First-principles data

crystal  case  method  remark  result
(2×1) Si(100) with one hydrogen atom chemisorbed on each atom of the surface dimers  etch step (*Si)SiH3 → *SiH + SiH2(g) (SiH2 leaving; once the site has reacted with 2 H2), cell area 1.18 nm²  HSE06-D3(BJ)//r²SCAN+rVV10  its k-points omit Γ, so the gap may be too wide  calculated electronic band gap of the thin slab prior to the step, with surface states included 2.25 eV; slab HOMO energy vs. vacuum before the reaction step -5.55 eV; LUMO level of the slab before the etch step (E_vac = 0) -3.30 eV
amorphous SiO2 slab terminated with OH at an areal density of 4.1 nm⁻²  etch step (*O)2SiF2 + HCl(g) + NH3(g) → (*O)SiClF2 + *OH + NH3(g) (HCl breaking the Si-O back bond, with NH3 as the proton's relay; once the site has reacted with 1 HF), cleavage of the 1.61 Å bond of the Si initially coordinated by F at 1.57 and 1.58 Å and O at 1.60 and 1.61 Å, cell area 1.45 nm²  HSE06-D3(BJ)//r²SCAN+rVV10  one patch of a glass that a learned potential made; one site of one small amorphous model; the surface is metastable, as it has a lower form  calculated electronic band gap of the thin slab prior to the step, with surface states included 7.42 eV; slab HOMO energy vs. vacuum before the reaction step -8.96 eV; LUMO level of the slab before the etch step (E_vac = 0) -1.54 eV; calculated band gap Eg of the thin slab after reaction (surface states included, any gas-phase product removed) 7.52 eV; E_HOMO − E_vac of the slab (after the step, any gaseous product desorbed) -9.18 eV; vacuum-referenced energy of the slab's lowest unoccupied state after reaction and desorption of any volatile product -1.66 eV